Zr5C (R-3m) | PBEsol | min. optical phonon freq. at Γ (imag. as negative): 38.37 1/cm
InBiO4 (Cmmm), -1.5% biaxial strain in the (001) plane | SevenNet-l3i5 (machine-learned potential) | min. optical phonon freq. at Γ (imag. as negative): 60.93 1/cm
ordered CdSnS0.5Se1.5 (Pmm2) | r2SCAN | min. optical phonon freq. at Γ (imag. as negative): -111.0 1/cm
Nb2MoZn (P4/mmm), -0.75% uniaxial strain along [110] | BEEF-vdW | min. optical phonon freq. at Γ (imag. as negative): 133.5 1/cm